Task: estimate the harmonic transition-state theory on r²SCAN+rVV10//rev-vdW-DF2 result for the surface reaction CH3CH2OH_ads → CH3CHOH_ads + H_ads on Ru(0001) with 2.9 × 10¹⁴ cm⁻² of preadsorbed CH2CHCH2 (in-plane cell area 1.02 nm²) (remark: the same calculation in rev-vdW-DF2 missed its lab check on clean surfaces' barriers; any barrier to entering the layer is left out).
Answer: base-10 logarithm of the reaction probability per incident gas molecule at 300 °C, if not blocked by the layer -4.0

Q: What does harmonic transition-state theory on optB88-vdW//rev-vdW-DF2 give for MoOCl4* dissociation to MoOCl3* + Cl* on Si/Mo(321) with 5.4 Si atoms/nm² (in-plane cell area 1.11 nm²) (remark: the same calculation in rev-vdW-DF2 missed its lab check on clean surfaces' barriers; may be too fast, as any rise to the separated fragments isn't counted; further bonds break past the saddle)?
A: The log10 of the probability of reaction per surface impingement from the gas at 300 °C is 0.0.